Calculated properties

[r2SCAN+rVV10] BeHg2Zn2Se5 (I-4m2): atomic volume = 23.6 Å³ per atom
[MACE-MPA-0 (machine-learned potential)] Hf2InN (R-3m): atomic volume = 16.8 Å³ per atom
[EAM (force field)] Co2FeCu7 (Pm): atomic volume = 11.7 Å³ per atom
[r2SCAN+SOC] MgAu2ZnSn (P3m1): atomic volume = 19.7 Å³ per atom